Computed values

According to HSE06+D3, InSe (C2/m) has a shortest distance from Se to its first shell of neighbours of 2.664 Å and a longest distance from Se to its first shell of neighbours of 2.674 Å. At the HSE06 level, Pb5SeTe4 (C2/m) shows a shortest distance from Se to its first shell of neighbours of 3.130 Å and a longest distance from Se to its first shell of neighbours of 3.131 Å. At the HSE06 level, Be3ZnSeTe3 (Pm) shows a shortest distance from Se to its first shell of neighbours of 2.296 Å and a longest distance from Se to its first shell of neighbours of 2.454 Å. At the HSE06 level, Mg2Hg4Se5S (Cm) shows a shortest distance from Se to its first shell of neighbours of 2.572 Å and a longest distance from Se to its first shell of neighbours of 2.681 Å. According to HSE06, MgCdZn2Se2S2 (C2) has a shortest distance from Se to its first shell of neighbours of 2.484 Å and a longest distance from Se to its first shell of neighbours of 2.627 Å. At the HSE06 level, Pb2Sn2SeTe3 (R3m) (+0.5% biaxial strain in the (0001) plane) (remark: doubtful: the cells may differ in a second way, such as a distortion that only some of them made, so their differences needn't come from the stated change) shows a shortest distance from Se to its first shell of neighbours of 3.033 Å and a longest distance from Se to its first shell of neighbours of 3.138 Å. At the PBEsol level, Sn3GeSe4 (Cm) shows a shortest distance from Se to its first shell of neighbours of 2.560 Å and a longest distance from Se to its first shell of neighbours of 3.069 Å. At the r²SCAN level, Ca4Si2Se7S (Pm) shows a shortest distance from Se to its first shell of neighbours of 2.265 Å and a longest distance from Se to its first shell of neighbours of 2.286 Å. At the r2SCAN+D3(BJ) level, Ti3Se2S4 (C2/m) shows a shortest distance from Se to its first shell of neighbours of 2.534 Å and a longest distance from Se to its first shell of neighbours of 2.549 Å. According to rVV10, InSbSeTe2 (C2/m) has a shortest distance from Se to its first shell of neighbours of 2.866 Å and a longest distance from Se to its first shell of neighbours of 3.282 Å. At the r2SCAN+rVV10 level, Sc3BiSeTe5 (Cm) shows a shortest distance from Se to its first shell of neighbours of 2.863 Å and a longest distance from Se to its first shell of neighbours of 3.335 Å. According to PBEsol, PdSe2 (Pa-3) (remark: doubtful: the k-mesh, or the interpolation on it, may be too coarse) has a shortest distance from Se to its first shell of neighbours of 2.447 Å. According to r2SCAN+D3(BJ), P2Se (P2_1/m) has a shortest distance from Se to its first shell of neighbours of 2.314 Å and a longest distance from Se to its first shell of neighbours of 2.314 Å. At the HSE06 level, Mg4Zn2S4TeSe (Cm) shows a shortest distance from Se to its first shell of neighbours of 2.479 Å and a longest distance from Se to its first shell of neighbours of 2.592 Å.